r²SCAN predicts that the (211) LaPd3Si surface (P4/nmm) has a γ_surf of 1.4 J/m^2.

r2SCAN+rVV10 gives Hg4Zn3BeSe8 (P-4) an average volume per atom of 25 Å³ per atom.